Computed values

Q: What does r²SCAN+rVV10 give for F$\bar{4}$3m TbNiSb(110)/I$\bar{4}$2d ZnSiAs$_{2}$(110)?
A: The work of separation W$_{sep}$ is 1.46 J/m2, the shortest nearest-neighbour distance across the interface is 2.19 Å and the interfacial dipole is -1.21 eV.

Q: What does r²SCAN+rVV10 give for P4/mmm MnPd(110) on F-43m BeS(110) (remark: this method failed a lab check: work of separation)?
A: The work of separation W$_{sep}$ is 1.16 J/m2.